Relaxed structures from a DFT study of these cases:
- interstitial He in RuO2 (P42/mnm)
- a neutral O vacancy in RuO2 (P42/mnm)
- He trapped at a vacancy of O in RuO2 (P42/mnm)
- a neutral Ru vacancy in RuO2 (P42/mnm)
- He trapped at a vacancy of Ru in RuO2 (P42/mnm)
- He migration by the interstitial mechanism in RuO2 (P42/mnm)

They can include metastable forms, forms that only their symmetry keeps from distorting, and reference structures, such as a clean host or a free molecule. Many lattices were held, and may come from another functional. Learned potentials proposed many of the starting structures, and made any amorphous part.

A supercell (1 He, 96 O and 48 Ru atoms), relaxed in r2SCAN:
145
Lattice="8.9758 8.9758 0 -8.9758 8.9758 0 0 8.9758 9.3422" pbc="T T T"
O 1.367 1.385 0.006
O -1.369 3.108 0.001
Ru 0 4.48 0.008
Ru 4.489 4.496 0.009
O 1.353 5.868 0.009
O 5.858 5.868 0.001
O -1.362 7.61 -0.001
O 3.122 7.591 0.006
Ru -8.971 8.982 0.004
Ru 4.484 8.97 0.004
O 5.849 10.346 -0.001
O -5.839 12.084 0.01
O -1.36 16.581 0
O -0.91 5.346 1.547
O 0.881 8.143 1.543
O -5.368 9.808 1.542
O -3.576 12.605 1.546
O 0.887 3.62 1.577
O 3.603 5.355 1.577
Ru -2.244 6.741 1.556
Ru 2.218 6.752 1.565
O -3.615 8.102 1.552
O 5.363 8.104 1.56
O -0.871 9.849 1.553
O 3.61 9.847 1.557
O 8.102 9.848 1.56
Ru -6.705 11.2 1.565
Ru -2.243 11.209 1.555
Ru 2.249 11.226 1.556
Ru 6.725 11.214 1.556
O 0.876 12.593 1.556
O 5.365 12.596 1.555
O -0.876 14.331 1.554
O 3.613 14.334 1.556
Ru -2.236 15.713 1.556
Ru 2.24 15.7 1.555
O 0.879 17.08 1.557
Ru -0.06 4.502 3.115
O 1.181 6.044 3.115
O -1.366 7.612 3.115
O 3.104 7.614 3.115
Ru -4.489 8.96 3.114
Ru 0.003 8.99 3.115
Ru 4.484 8.973 3.114
O -3.12 10.339 3.114
O 5.851 10.344 3.114
O 1.373 10.36 3.115
O -5.668 11.907 3.114
O -1.366 12.082 3.114
O 3.124 12.094 3.115
O 7.599 12.074 3.115
Ru -4.426 13.448 3.114
He -6.73 13.464 3.112
Ru -0.003 13.459 3.114
Ru 4.492 13.468 3.115
O 1.365 14.832 3.114
O 5.855 14.845 3.115
O -3.11 14.853 3.115
O -1.362 16.583 3.115
O 3.117 16.566 3.114
Ru 0.005 17.954 3.115
O 1.385 19.312 3.115
Ru -2.244 6.742 4.674
Ru 2.218 6.751 4.665
O 0.881 8.143 4.687
O -0.872 9.849 4.676
O 3.61 9.847 4.672
Ru -6.704 11.2 4.664
Ru -2.243 11.209 4.673
Ru 2.249 11.227 4.674
Ru 6.724 11.214 4.673
O -8.088 12.596 4.651
O -3.576 12.605 4.683
O 0.876 12.593 4.673
O 5.364 12.596 4.674
O -5.374 14.331 4.651
O -0.876 14.331 4.674
O 3.613 14.334 4.673
O 8.065 14.323 4.683
Ru -2.236 15.713 4.673
Ru 2.24 15.7 4.673
O -3.612 17.08 4.669
O 0.879 17.08 4.672
O 5.361 17.078 4.676
O -0.875 18.823 4.67
O 3.609 18.784 4.686
O -1.362 7.61 6.231
Ru 0.005 8.991 6.238
O -3.125 10.341 6.23
O 1.371 10.362 6.236
O -5.839 12.083 6.22
O -1.365 12.081 6.232
O 3.126 12.094 6.232
Ru -4.487 13.472 6.221
Ru -0.002 13.458 6.233
Ru 4.491 13.469 6.233
O -7.624 14.843 6.22
O -3.118 14.844 6.228
O 1.363 14.833 6.232
O 5.854 14.846 6.233
O -5.853 16.567 6.223
O -1.36 16.581 6.23
O 3.118 16.566 6.235
Ru -4.492 17.945 6.225
Ru 4.484 17.936 6.237
Ru 0.005 17.957 6.225
O -3.127 19.322 6.23
O 1.367 19.336 6.222
O -1.369 21.059 6.228
Ru 0 22.431 6.22
O -0.879 9.851 7.793
Ru -2.251 11.218 7.786
Ru 2.252 11.226 7.792
O -3.61 12.6 7.781
O 0.882 12.596 7.793
O -5.369 14.331 7.778
O -0.877 14.327 7.791
O 3.607 14.332 7.793
Ru -6.738 15.702 7.779
Ru -2.236 15.709 7.785
Ru 2.238 15.702 7.792
Ru 6.74 15.709 7.787
O -8.095 17.087 7.789
O -3.608 17.076 7.778
O 0.881 17.088 7.782
O 5.368 17.076 7.793
O -5.368 18.815 7.782
O -0.879 18.826 7.778
O 3.608 18.815 7.789
Ru -2.251 20.194 7.784
Ru 2.251 20.2 7.779
O -3.61 21.576 7.791
O 0.882 21.571 7.778
O -0.876 23.302 7.781
Ru -4.485 13.469 9.339
O -3.122 14.846 9.339
O -5.858 16.565 9.336
Ru -4.492 17.936 9.333
Ru 0.005 17.966 9.334
O -3.125 19.317 9.341
O 1.371 19.337 9.336
O -1.365 21.057 9.338
O 3.126 21.069 9.339
Ru -0.002 22.433 9.338
O 1.363 23.809 9.339

A supercell (1 He, 95 O and 48 Ru atoms), relaxed in r2SCAN:
144
Lattice="8.9758 8.9758 0 -8.9758 8.9758 0 0 8.9758 9.3422" pbc="T T T"
He 1.241 1.379 0.003
O -1.372 3.115 -0.001
Ru -4.484 4.491 0
Ru -0.005 4.488 0
Ru 4.502 4.501 0
O -3.115 5.862 0
O 1.37 5.856 0
O 5.854 5.855 0
O -5.858 7.602 0
O -1.365 7.609 0
O 3.112 7.603 0
Ru 8.83 8.83 0
Ru -4.489 8.972 0
Ru 0.005 8.979 0
Ru 4.484 8.972 0
O -3.121 10.347 0
O 1.373 10.349 0
O 5.855 10.344 0
O -5.836 12.114 0.001
O -1.37 12.086 0
O 3.12 12.095 0
Ru -0.004 13.461 0
O 1.367 14.833 0
O -1.441 16.505 0
O 8.09 9.831 1.544
O 0.86 17.07 1.544
O 0.877 3.611 1.555
O -0.876 5.358 1.554
O 3.621 5.369 1.555
Ru -2.24 6.737 1.555
Ru 2.24 6.73 1.558
O -3.616 8.102 1.554
O 0.876 8.106 1.557
O 5.354 8.098 1.561
O -0.871 9.85 1.557
O 3.613 9.846 1.555
O -5.368 9.852 1.554
Ru -2.245 11.215 1.557
Ru 2.248 11.223 1.554
Ru 6.725 11.221 1.556
Ru -6.676 11.277 1.598
O -3.605 12.598 1.555
O 0.871 12.59 1.556
O 5.362 12.593 1.557
O -0.879 14.328 1.561
O 3.615 14.336 1.558
Ru -2.26 15.692 1.581
Ru 2.246 15.702 1.556
Ru -0.007 4.481 3.114
O 1.366 5.855 3.112
O -1.366 7.609 3.109
O 3.114 7.603 3.115
Ru -4.495 8.97 3.114
Ru 0.004 8.978 3.114
Ru 4.483 8.973 3.116
O -3.123 10.343 3.112
O 5.85 10.346 3.114
O 1.375 10.352 3.112
O -5.843 12.104 3.132
O -1.371 12.088 3.116
O 3.122 12.096 3.107
O 7.606 12.084 3.112
Ru -4.476 13.474 3.111
Ru -0.004 13.459 3.117
Ru 4.491 13.466 3.115
O -3.119 14.833 3.135
O 1.369 14.828 3.113
O 5.862 14.839 3.111
O -1.363 16.586 3.118
O 3.109 16.58 3.112
Ru 0.011 17.963 3.115
O 1.381 19.335 3.119
O -0.875 5.362 4.669
Ru -2.238 6.738 4.662
Ru 2.239 6.728 4.672
O -3.613 8.101 4.669
O 0.877 8.106 4.671
O 3.61 9.846 4.67
O -0.871 9.851 4.671
Ru -2.248 11.214 4.672
Ru 2.247 11.222 4.66
Ru 6.728 11.214 4.67
O -3.61 12.59 4.673
O 0.872 12.588 4.67
O 5.365 12.59 4.669
O -5.363 14.339 4.673
O -0.876 14.338 4.674
O 3.613 14.339 4.669
Ru -2.238 15.715 4.681
Ru 2.239 15.704 4.67
O -3.613 17.078 4.673
O 0.877 17.082 4.672
O -0.871 18.827 4.671
O 3.611 18.822 4.673
Ru 2.248 20.199 4.682
O 0.872 21.564 4.672
O -1.363 7.61 6.225
Ru 0.01 8.987 6.228
O -3.126 10.346 6.228
O 1.381 10.359 6.224
O -5.854 12.096 6.236
O -1.37 12.084 6.23
O 3.132 12.105 6.21
Ru -4.485 13.466 6.227
Ru -0.007 13.457 6.228
Ru 4.499 13.474 6.231
O -7.607 14.827 6.228
O -3.114 14.84 6.232
O 1.366 14.83 6.23
O 5.856 14.833 6.208
O -5.867 16.58 6.23
O -1.365 16.585 6.234
O 3.114 16.578 6.227
Ru -4.496 17.946 6.228
Ru 4.483 17.948 6.226
Ru 0.004 17.955 6.228
O -3.123 19.319 6.23
O 1.376 19.328 6.231
O -1.371 21.064 6.226
Ru -0.004 22.434 6.226
Ru 2.302 11.277 7.745
O -0.888 9.83 7.797
Ru -2.251 11.22 7.785
O -3.614 12.593 7.785
O 0.879 12.588 7.788
O -5.36 14.336 7.785
O -0.876 14.335 7.788
O 3.621 14.344 7.788
Ru -6.731 15.701 7.785
Ru -2.24 15.713 7.788
Ru 2.239 15.706 7.784
Ru 6.716 15.691 7.761
O -8.118 17.068 7.798
O -3.617 17.078 7.788
O 0.877 17.082 7.785
O 5.354 17.073 7.781
O -5.368 18.828 7.789
O -0.87 18.826 7.785
O 3.613 18.822 7.787
Ru -2.245 20.19 7.784
Ru 2.248 20.2 7.789
O -3.605 21.573 7.788
O 0.871 21.566 7.787
O -0.879 23.303 7.781

A supercell (1 He, 95 O and 48 Ru atoms), relaxed in r2SCAN:
144
Lattice="8.9758 8.9758 0 -8.9758 8.9758 0 0 8.9758 9.3422" pbc="T T T"
He 1.11 1.502 0.021
O -1.373 3.115 0
O 3.136 3.139 0
Ru -4.486 4.492 0
Ru -0.009 4.492 0
Ru 4.5 4.501 0
O -3.118 5.864 0
O 1.368 5.859 0
O 5.852 5.856 0
O -5.86 7.602 0
O -1.368 7.61 0
O 3.111 7.603 0
Ru 8.832 8.834 0.001
Ru -4.494 8.974 0
Ru 0.003 8.979 0
Ru 4.483 8.972 0
O -3.123 10.348 0
O 5.853 10.345 0
O 1.371 10.35 0
O -1.372 12.086 0
O 3.119 12.096 0
Ru -0.005 13.461 0
O 1.364 14.834 0
O -1.436 16.503 0
O 8.085 9.83 1.546
O 0.859 17.072 1.545
O 0.874 3.615 1.555
O -0.879 5.361 1.555
O 3.619 5.368 1.555
Ru -2.243 6.739 1.555
Ru 2.239 6.73 1.558
O -3.62 8.104 1.554
O 0.875 8.107 1.557
O 5.353 8.099 1.561
O -0.872 9.85 1.557
O 3.611 9.847 1.555
O -5.373 9.853 1.553
Ru -2.246 11.215 1.557
Ru 2.246 11.224 1.554
Ru 6.723 11.222 1.557
Ru -6.683 11.278 1.597
O -3.606 12.598 1.554
O 0.87 12.591 1.555
O 5.36 12.594 1.557
O -0.881 14.328 1.562
O 3.613 14.336 1.558
Ru -2.261 15.693 1.581
Ru 2.243 15.702 1.556
Ru -0.01 4.484 3.115
O 1.363 5.856 3.112
O -1.368 7.61 3.109
O 3.113 7.603 3.115
Ru -4.499 8.972 3.113
Ru 0.002 8.979 3.114
Ru 4.481 8.973 3.116
O -3.125 10.344 3.111
O 5.848 10.348 3.114
O 1.374 10.354 3.111
O -5.842 12.1 3.129
O -1.372 12.088 3.115
O 3.12 12.097 3.107
O 7.604 12.085 3.112
Ru -4.477 13.474 3.11
Ru -0.006 13.46 3.117
Ru 4.489 13.467 3.115
O -3.122 14.835 3.134
O 1.366 14.829 3.114
O 5.86 14.841 3.111
O -1.364 16.586 3.118
O 3.108 16.58 3.112
Ru 0.008 17.963 3.115
O 1.377 19.337 3.119
Ru -2.24 6.739 4.662
Ru 2.237 6.728 4.671
O -3.615 8.104 4.668
O 0.876 8.107 4.671
O 3.608 9.846 4.669
O -0.873 9.851 4.671
Ru -2.249 11.214 4.671
Ru 2.246 11.224 4.66
Ru 6.726 11.215 4.67
O -3.611 12.591 4.673
O 0.871 12.59 4.67
O 5.365 12.591 4.669
O -5.365 14.338 4.672
O -0.878 14.338 4.673
O 3.611 14.339 4.67
O 8.098 14.339 4.67
Ru -2.24 15.716 4.68
Ru 2.237 15.704 4.67
O -3.615 17.079 4.673
O 0.876 17.083 4.672
O -0.873 18.827 4.672
O 3.608 18.822 4.673
Ru 2.246 20.2 4.681
O 0.871 21.566 4.671
O -1.364 7.611 6.225
Ru 0.01 8.988 6.228
O -3.128 10.347 6.228
O 1.38 10.36 6.223
O -5.856 12.097 6.235
O -1.372 12.085 6.23
O 3.134 12.103 6.209
Ru -4.487 13.467 6.227
Ru -0.01 13.459 6.228
Ru 4.498 13.474 6.232
O -7.609 14.829 6.228
O -3.117 14.842 6.231
O 1.364 14.832 6.23
O 5.854 14.834 6.208
O -5.868 16.58 6.23
O -1.368 16.587 6.234
O 3.113 16.578 6.227
Ru -4.498 17.947 6.229
Ru 4.481 17.949 6.226
Ru 0.003 17.955 6.228
O -3.125 19.32 6.23
O 1.374 19.33 6.23
O -1.372 21.064 6.226
Ru -0.005 22.435 6.226
Ru 2.298 11.279 7.745
O -0.889 9.831 7.797
Ru -2.253 11.222 7.785
O -3.615 12.594 7.785
O 0.876 12.591 7.788
O -5.363 14.336 7.784
O -0.879 14.337 7.787
O 3.619 14.344 7.787
Ru -6.732 15.703 7.785
Ru -2.243 15.715 7.788
Ru 2.239 15.706 7.784
Ru 6.715 15.692 7.761
O -8.116 17.073 7.798
O -3.62 17.08 7.788
O 0.875 17.083 7.785
O 5.353 17.075 7.781
O -5.371 18.83 7.788
O -0.872 18.826 7.785
O 3.611 18.822 7.787
Ru -2.246 20.19 7.784
Ru 2.246 20.2 7.788
O -3.606 21.573 7.788
O 0.87 21.567 7.787
O -0.881 23.303 7.78

A supercell (1 He, 96 O and 47 Ru atoms), relaxed in r2SCAN:
144
Lattice="8.9758 8.9758 0 -8.9758 8.9758 0 0 8.9758 9.3422" pbc="T T T"
He 0 0.001 0
O 1.511 1.511 0
O -1.364 3.113 0
Ru -4.488 4.488 0
Ru 0.005 4.498 0
Ru 4.488 4.487 0
O -3.12 5.856 0
O 1.368 5.864 0
O -5.862 7.611 0
O -1.369 7.605 0
O 3.112 7.607 0
Ru -4.477 8.979 0
Ru 0 8.976 0
Ru 4.477 8.972 0
O -3.112 10.344 0
O 1.37 10.346 0
O 5.862 10.341 -0.001
O -5.842 12.108 0.001
O -1.368 12.086 -0.001
O 3.121 12.095 -0.001
O 1.364 14.838 -0.001
O -1.51 16.44 0
Ru -2.252 15.7 1.549
O 0.869 3.634 1.564
O -0.869 5.369 1.552
O 3.611 5.363 1.557
Ru -2.241 6.733 1.56
Ru 2.238 6.738 1.56
O -3.606 8.106 1.552
O 0.87 8.108 1.568
O 5.341 8.107 1.563
O -5.341 9.844 1.563
O -0.869 9.844 1.568
O 3.606 9.845 1.552
Ru -6.725 11.225 1.55
Ru -2.237 11.213 1.56
Ru 2.243 11.219 1.56
Ru 6.736 11.215 1.564
O -3.611 12.587 1.557
O 0.87 12.582 1.552
O 5.37 12.584 1.565
O -0.869 14.316 1.563
O 3.607 14.344 1.565
Ru 2.24 15.711 1.564
O 8.013 9.934 1.788
O 0.96 16.989 1.787
Ru -0.001 17.95 3.034
Ru -0.002 4.502 3.117
O 1.367 5.867 3.125
O -1.371 7.603 3.123
O 3.11 7.608 3.125
Ru -4.473 8.973 3.117
Ru 0.001 8.976 3.134
Ru 4.474 8.978 3.117
O -3.109 10.343 3.125
O 1.373 10.35 3.123
O 5.807 10.378 3.13
O -5.842 12.109 3.1
O -1.367 12.084 3.125
O 3.111 12.087 3.124
O 7.575 12.143 3.13
Ru 0.003 13.449 3.116
Ru -4.488 13.463 3.109
Ru 4.489 13.464 3.121
O -3.135 14.817 3.1
O 1.401 14.783 3.13
O 5.866 14.841 3.124
O -1.38 16.569 3.09
O 3.169 16.55 3.13
O 1.379 19.331 3.09
O 0.863 17.088 4.643
O -0.864 18.812 4.643
O -3.608 8.104 4.681
O 0.865 8.114 4.699
O -5.367 9.847 4.66
O -0.863 9.838 4.699
O 3.609 9.847 4.681
Ru -6.733 11.218 4.654
Ru -2.25 11.226 4.683
Ru 2.244 11.22 4.688
Ru 6.725 11.226 4.659
O -8.104 12.585 4.661
O -3.617 12.593 4.66
O 0.872 12.586 4.681
O 5.359 12.594 4.682
O -5.359 14.333 4.66
O -0.872 14.341 4.661
O 3.618 14.334 4.682
O 8.104 14.342 4.681
Ru -6.725 15.701 4.682
Ru -2.244 15.707 4.654
Ru 2.251 15.7 4.659
Ru 6.733 15.709 4.688
O -3.609 17.08 4.661
O -3.168 10.377 6.212
O -5.865 12.086 6.217
O -1.401 12.144 6.212
O 3.135 12.11 6.242
Ru -4.488 13.463 6.22
Ru -0.002 13.478 6.225
Ru 4.489 13.464 6.232
O -7.574 14.783 6.212
O -3.111 14.84 6.218
O 1.367 14.842 6.216
O 5.842 14.818 6.242
O -5.806 16.549 6.212
O -1.372 16.577 6.219
O 3.11 16.584 6.216
Ru -4.473 17.949 6.225
Ru 0 17.951 6.208
Ru 4.474 17.954 6.225
O -3.11 19.319 6.217
O 1.372 19.325 6.219
O -1.367 21.06 6.216
Ru 0.002 22.425 6.224
O -1.379 7.597 6.252
Ru 0.001 8.977 6.307
O 1.381 10.357 6.252
O -0.959 9.938 7.555
O -8.014 16.991 7.554
Ru -2.239 11.216 7.778
Ru 2.252 11.227 7.793
O -3.606 12.583 7.776
O 0.869 12.611 7.779
O -5.369 14.343 7.776
O -0.869 14.345 7.79
O 3.612 14.339 7.785
Ru -6.736 15.711 7.777
Ru -2.242 15.708 7.782
Ru 2.238 15.713 7.782
Ru 6.725 15.702 7.792
O -3.606 17.082 7.79
O 0.869 17.083 7.774
O 5.341 17.083 7.779
O -5.341 18.82 7.779
O -0.869 18.819 7.774
O 3.606 18.821 7.79
Ru -2.238 20.189 7.782
Ru 2.242 20.194 7.782
O -3.611 21.564 7.785
O 0.87 21.558 7.789
O -0.869 23.293 7.778
O 5.843 14.819 9.341
Ru -0.004 22.429 9.341
